Simulation summary

Rh₃Sb (rhodium antimonide) [I4/mmm]
functional: PBEsol
ΔHf: -0.20 eV atom⁻¹

B₂Al₂PAs₃ [Cm]
functional: r²SCAN
ΔHf: -0.17 eV atom⁻¹

SrNiCu₂ intermetallic [R3m]
functional: N12
ΔHf: 0.03 eV atom⁻¹

AlLaNi2As2 [P-3m1]
functional: r²SCAN
ΔHf: -0.82 eV atom⁻¹

Li2PtO3 [C2/m]
functional: PBEsol
ΔHf: -1.40 eV atom⁻¹

Ta₂IrCo₃ intermetallic [R3̄m]
functional: PBEsol
ΔHf: -0.31 eV atom⁻¹

NaCuS (sodium copper sulfide) [F4̄3m]
functional: PET-MAD-S 1.6+D3(BJ) (machine-learned potential)
ΔHf: -0.63 eV atom⁻¹

MgAgInSn intermetallic [P3m1]
functional: r2SCAN+SOC
ΔHf: -0.02 eV atom⁻¹

SrNiCuAl intermetallic [R3m]
functional: SCAN
ΔHf: -0.34 eV atom⁻¹

Cd2P2O7 [C2/m]
functional: PBEsol
ΔHf: -1.96 eV atom⁻¹

Rh₂SnPb₃ intermetallic [Pn3̄m]
functional: MACE-MPA-0 (machine-learned potential)
ΔHf: -0.12 eV atom⁻¹

Fr₂AgBiBr₆ (francium silver bismuth bromide) [Fm3̄m]
functional: r²SCAN
ΔHf: -1.40 eV atom⁻¹

LaMnNbO6 [P312]
functional: r²SCAN
ΔHf: -2.93 eV atom⁻¹

Rb₃O₄F [I4/mmm]
functional: SevenNet-l3i5 (machine-learned potential)
ΔHf: -1.31 eV atom⁻¹

LaInTe (lanthanum indium telluride) [P4/nmm]
functional: r²SCAN
ΔHf: -1.16 eV atom⁻¹

NaTlO (sodium thallium oxide) [R3̄m]
functional: rev-vdW-DF2
ΔHf: -1.03 eV atom⁻¹

Na₂KBN₂ [I4/mmm]
functional: WC
ΔHf: -0.53 eV atom⁻¹

In₂AgAsS₂ [I4̄m2]
functional: r²SCAN
ΔHf: -0.49 eV atom⁻¹

TaMoAsP [Imm2]
functional: LDA
ΔHf: -0.68 eV atom⁻¹

CaYIr₂Rh₂ intermetallic [Imm2]
functional: HSE06
ΔHf: -0.69 eV atom⁻¹

MoNiCu intermetallic [P6̄m2]
functional: SCAN+rVV10
ΔHf: 0.07 eV atom⁻¹

RuPdGe₂ (ruthenium palladium germanide) [P4/mmm]
functional: LDA
ΔHf: -0.22 eV atom⁻¹

ZrWS₄ (zirconium tungsten sulfide) [P2/m]
functional: HSE06+D3(BJ)
ΔHf: -1.15 eV atom⁻¹

WHfVO6 [P312]
functional: PBEsol
remark: not the ground state
ΔHf: -2.55 eV atom⁻¹